Calculated properties

Crystal & Space group & System & Method & Remark & Magnetic moment [μB/atom] & experiment \\
\hline
Ta4MoWFe2 & P4/mmm & 1 + 1 superlattice & HSE12s & - & 0.37 & - \\
HfVSe4 & P-3m1 & 1 + 1 superlattice & DFT (LDA) & - & 0.17 & - \\
PtNi3 & P6_3/mmc, No. 194 & - & DFT (r2SCAN) & - & 0.71 & Ni0.75Pt0.25 (alloy): saturation moment per atom = 0.44 μB \\
A15 vanadium-gallium & - & - & AM05 & - & 0.16 & - \\
SrCaVO3 & P2/m, No. 10 & m/n superlattice, m = 1, n = 1 & DFT-PBEsol & not the ground state & 0.47 & - \\
Mn2FeIr2CoGa2 & P-4m2, No. 115 & - & DFT (LDA) & - & 0.89 & - \\
PtPdNiGa & Pmmm, No. 47 & - & DFT (LDA) & - & 0.09 & - \\
LaCoSiP & P4/nmm, No. 129 & - & BLYP & - & 0.09 & - \\